Formula; Space group; Case; Functional; Remark; Defect formation energy [eV]
rhombohedral Nb₃Mo₃AgAl; No. 146; neutral Nb-on-Ag antisite defect, 32-atom supercell, referenced to the pure elements; vdW-DF2; doubtful: it includes the strain energy of another functional's geometry; -1.3
La2Rh3Ge; R-3m; neutral La-on-Rh antisite, 24-atom cell, from the pure elements; r²SCAN+SOC; doubtful: it includes the strain energy of another functional's geometry; 3.1
monoclinic Pb₈S₅SeTe₂; No. 10; neutral Se-on-Pb antisite defect (next to 4 S and 2 Te), 32-atom supercell, referenced to the pure elements; HSE; doubtful: it includes the strain energy of another functional's geometry; 1.9
triclinic InAl₃B₂P₆; No. 1; neutral B-on-P antisite defect (site 6 of 6), 24-atom supercell, referenced to the pure elements; PET-OMat-S (machine-learned potential); -; 2.0